CrMoAs2 (chromium molybdenum arsenide) in Pmc21, No. 26; v2-sregTM; density of states within about 0.2 eV of the Fermi level: 0.767 states/eV per atom